PET-OMAD-S (machine-learned potential) run on Si5C4Ge [Cm], +0.8% biaxial strain in the (001) plane finished: mean atomic volume = 12.1 Å³ per atom
SCAN run on double perovskite Ba2MgWO6, -4.5% [001] uniaxial strain finished: energy difference ΔE with respect to the unstrained lattice = 17.17 meV per atom, σ (uniaxial, tension positive) = -9.768 GPa
optB86b-vdW run on HfMo2Si6 [C222] finished: computed band gap = 0.00 eV
GGA-PBE run on ordered Ga0.5Al0.5P [R3m], R3m site ordering, fraction of unlike pairs = 12% finished: ΔE_f = -0.53 eV/atom
PET-OMat-S+D3(BJ) (machine-learned potential) run on WMo3S8 [P-6m2] (remark: without LO-TO splitting) finished: ω_max(Γ) = 462 1/cm
PBE+D3(BJ) run on ScSbSTe2 [R3m], cell parameters taken from InSbSTe2 finished: hole effective mass (harmonic mean over directions) = 0.266 m0, Voigt–Reuss–Hill shear modulus = 19.27 GPa, modulus of elasticity (Hill average) = 48.56 GPa, elastic tensor component C11 = 64.19 GPa, elastic tensor component C12 = 26.22 GPa
PBE+D3(BJ) run on CuGaCl4 (copper gallium chloride) [P2/m] finished: unit-cell parameter a = 5.745 Å, b = 3.553 Å, c lattice constant = 6.197 Å, ρ_calc = 3.611 g/cm³, average nearest-neighbour interatomic distance = 2.397 Å, interaxial angle β in the conventional cell = 90.16 °
GGA-PBEsol run on CrCdSTe [P3m1], +1% [1-100] uniaxial strain finished: density of states within about 0.2 eV of the Fermi energy = 0.555 states/eV per atom, mean Fermi speed = 3.469 10⁵ m/s, electron spin polarization in an energy window around E_F = 2.68 %, maximum spin magnetic moment on a single atom = 3.196 μB, energy difference ΔE with respect to the unstrained lattice = 0.265 meV per atom, σ (uniaxial, tension positive) = 0.489 GPa
TPSS run on RuNbO4 (ruthenium niobium oxide) [Cmmm] finished: density of states within about 0.2 eV of the Fermi energy = 0.646 states/eV per atom
GGA-PBEsol run on S [P3221] (remark: doubtful) finished: polycrystalline longitudinal sound velocity = 3.227 km s⁻¹, speed of sound (shear waves, polycrystal) = 1.832 km s⁻¹, Debye temperature from elastic wave velocities = 209.8 K [experiment: S (α, orthorhombic, Fddd): Debye temperature = 527 K (298 K)]
Stillinger-Weber (force field) run on Hg6SSe5 [P3m1] finished: mean atomic volume = 27.6 Å³ per atom
r²SCAN run on AuMnSi [F-43m] (remark: without LO-TO splitting) finished: ω_max(Γ) = 224 1/cm
HSE run on ordered Ge0.5Si0.5O2 [Cmmm] finished: computed minimum direct band gap = 4.598 eV
vdW-DF-C09 run on Sr6CN2Se [P4/mmm], cell parameters taken from Sr6CN2Te finished: computed band gap = 0.00 eV
PBE+U run on Cd4MnO5 (cadmium manganese oxide) [C2/m] finished: ΔE_f = -1.47 eV/atom
GGA-PBEsol run on BAlNAs [Pmc21], cell parameters taken from BAlNP finished: average nearest-neighbour interatomic distance = 1.768 Å, avg. NN distance at the As site (2 neighbors) = 2.082 Å